First-principles data

formula & system & functional & remark & result \\
\hline
antiferrodistortive STO & Pt on the Ti site, total magnetization (μB): 1 for q = +1, 0 for q = 0 & HSE06 + one-dimensional multiphonon theory & the carrier changes its orbital on the way; depends on the cell's size; may include a distortion of the host itself; other routes probably dominate; such values missed their lab check badly, and real capture can be far faster & direct MPE electron capture cross section at 300 K (initial charge +1) 1.7e-24 cm²; direct MPE electron capture cross section at 450 K (initial charge +1) 1.4e-23 cm²; electron trapping coefficient at 300 K via direct multiphonon emission, trap charge state +1 prior to capture 1.9e-17 cm³/s; E$_{a}$ of the electron capture cross section around 300 K, defect initially in charge state +1 0.10 eV \\
amorphous indium zinc oxide with an atomic In:Zn ratio of 2:1 & Zn atom (bonded to 4 O at 1.89 to 2.16 Å), quenched sample no. 6, free of defects & HSE06 on r2SCAN geometries & such values missed their lab check; a learned potential made the glass & ⁶⁷Zn C_Q 24.2 MHz \\